Calculated properties

HSE06 on r2SCAN+rVV10 geometries gives polar orthorhombic (Pca21) Hf0.5Zr0.5O2 with Ce on 6.25% of the cation sites (clamped to the polar phase's (001) plane at +3% biaxial strain, in its own lowest orientation, one quasi-random Hf15Zr15Ce2O64 cell) (remark: not checked against measurements) an energy relative to the polar orthorhombic Pca2_1 film of -20.9 meV per formula unit.

r2SCAN+rVV10 predicts that strontium-doped Hf0.5Zr0.5O2, monoclinic P21/c polymorph, 3.12% cation-site substitution, 1.56% of O sites vacant as compensation (-3% biaxial strain relative to the polar phase's (001) plane, lowest-energy orientation for this phase, one Zr16Hf15SrO63 SQS cell) (remark: not checked against measurements) has an energy relative to the polar orthorhombic Pca2_1 film of -15.9 meV per formula unit.